Simulation summary

| Crystal | Space group | System | Method | Result |
|---|---|---|---|---|
| CsRbHgGe | Ama2 | - | r2SCAN+rVV10 | net magnetic moment 0.0 μB/atom |
| LiTa8Mo4N16 | P4/mmm | wavelength: 633, thickness: 10 | r²SCAN | yellowness b* 11; chroma C* 15; share of sunlight that a flat surface absorbs 35 %; transmittance of daylight through a film 10 nm thick 32 %; width of the hyperbolic range of photon energy 1.56 eV; contrast of the reflectance between polarisations at 633 nm 24 points |
| FePt2SbO8 | Immm, no. 71 | - | r2SCAN+U | net magnetic moment 0.0 μB/atom |
| ordered ScSe0.75S0.25 | R-3m, no. 166 | - | r2SCAN+rVV10 | net magnetic moment 0.0 μB/atom |